Computed values

Formula & Space group & Functional & Shear modulus [GPa] & Young's modulus [GPa] \\
\hline
AgLiCl$_{2}$ & Fd-3m & r²SCAN+rVV10 & 14 & 37 \\